According to HSE, SnP2H8Br6 (Fm-3m, #225) has a calculated smallest direct gap of 2.38 eV, a bandgap calculated with spin–orbit coupling (SOC) of 2.27 eV and a calculated smallest same-k valence-to-conduction gap with SOC of 2.27 eV.